Computed values

* W [Pm-3n], O trapped at a vacancy, the lowest of the inequivalent W sites, O next to 4 W: DFT (r2SCAN) shortest O-W distance 2.08 Å, distance of O from the nearest ideal W site (a vacated one) 1.42 Å
* atomic Cl adsorbed on GaN(0001), with three Cl for every four top Ga atoms, coverage 0.95 per nm², reacted: on 1 Ga, Cl came loose from the slab, and in the surface 4 Ga-Cl bonds opened and 1 Ga-Cl bond formed: HSE06-D3//r2SCAN+rVV10 (remark: not checked against measurements; the slab has an unscreened polarization field; other products may be lower) reactive adsorption energy from the gas (negative if exothermic) -0.84 eV
* H-covered Si(001)-(2×1) having one Ga atom as the nearest non-bonded neighbour of the reaction site among equivalent top-layer sites, reaction H* + H* → H2(g) (recombinative desorption) at neighbouring atoms of two dimers in one row (Si-H and Si-H), H-free Ga, 2.36 nm² cell: r2SCAN+rVV10 H-H distance at the transition state (a bond that the reaction forms) 0.80 Å, Si-H distance at the transition state (a bond that the reaction breaks, shorter of two) 2.28 Å, Si-H distance at the transition state (a bond that the reaction breaks, longer of two) 2.29 Å, lower bound on the transition state's imaginary frequency 322 cm-1
* fluorinated anatase TiO2(101), with 5.2 terminal F and 5.2 bridging F per nm², surface F atom (bonded to 2 Ti; 1.1 Å below the surface's top heavy atom; one of 6 alike): r2SCAN+rVV10 shortest bond length F-Ti 1.98 Å, longest bond length F-Ti 1.99 Å
* clean (10-10) surface of AlN, intact adsorbed HNMe2, surface coverage 1.08 nm⁻²: r2SCAN on r2SCAN+rVV10 geometries shift of the vacuum level by the adsorbate (relative to the adsorbate-free surface) -0.97 eV
* gaseous AlH2(SH)⁻, doublet, anion of: dihydrido(sulfanyl)aluminium: ωB97X-D3(BJ) Hirshfeld charge on the Al atom -0.14 e, Hirshfeld charge on each lone H on the central Al -0.24 e, Hirshfeld charge on the sulfanyl ligand -0.39 e, Hirshfeld spin population on the Al atom 0.81, Hirshfeld spin population on each lone H on the central Al 0.06, Hirshfeld spin population on the sulfanyl ligand 0.09
* a-In–Ga–Zn–O with cation ratio In:Ga:Zn = 1:3:2, O atom (bonded to 1 In and 2 Ga at 1.93 to 2.10 Å), sample 1, generated by quenching, no defect introduced: LAK on r2SCAN geometries (remark: such values missed their lab check; a learned potential made the glass) quadrupole coupling C_Q of ¹⁷O 4.14 MHz
* amorphous-phase InGaZnO4, O atom (bonded to 2 In, 1 Ga and 1 Zn; 3.59 Å from the defect) at interstitial H (charge -1; as H on metal; nearest metals In at 1.8 Å, In at 1.9 Å, Ga at 3.1 Å, Ga at 3.2 Å and Zn at 3.4 Å): LAK on r2SCAN geometries (remark: such values missed their lab check; a learned potential made the glass; usually not the lowest form at this charge; includes a lasting rearrangement of the glass; the sign means little, as η is near 1) quadrupole coupling C_Q of ¹⁷O -1.34 MHz